DFT results

Compound & Symmetry & Method & Result \\
\hline
Mg3Rh4Ga & #123 & DFT (r2SCAN) & R(450 nm) 49 %; R(550 nm) 53 %; R(633 nm) 53 %; R(650 nm) 53 % \\
AgGaPoSe & #24 & r²SCAN+rVV10 & hole effective mass along the a axis 0.52 mₑ; m*_h,∥c 0.56 mₑ; m_h* along b 1.3 mₑ \\
SrMg9Au2 & #141 & DFT (r2SCAN) & N(E_F) with SOC 0.46 per eV per atom \\
Zr6AgTe2 & P-62m & DFT (r2SCAN) & computed band-gap energy 0.0 eV \\
Sn5BiSb4 & #139 & r²SCAN+rVV10 & R(450 nm) 87 %; R(550 nm) 86 %; R(633 nm) 86 %; R(650 nm) 86 % \\
ZrCuSi2 & #129 & DFT (r2SCAN) & CIE L* 77; a* value 0.00; CIELAB b* 2; C* (CIELAB color) 2 \\
SrAgIn2 & #160 & DFT (r2SCAN) & 400–700 nm absorption cross section per volume of a sphere in water in the small-particle limit 20 μm²/μm³; 700–1350 nm absorption cross section per volume of a sphere in water in the small-particle limit 6.3 μm²/μm³ \\
NpAsS & #11 & DFT (r2SCAN) & orbital-resolved DOS at E_F for Np 6d (eV⁻¹ per Np atom) 0.039; orbital-resolved DOS at E_F for Np 5f (eV⁻¹ per Np atom) 0.16; orbital-resolved DOS at E_F for As 4s (eV⁻¹ per As atom) 0.016; orbital-resolved DOS at E_F for As 4p (eV⁻¹ per As atom) 0.089; orbital-resolved DOS at E_F for S 3p (eV⁻¹ per S atom) 0.022 \\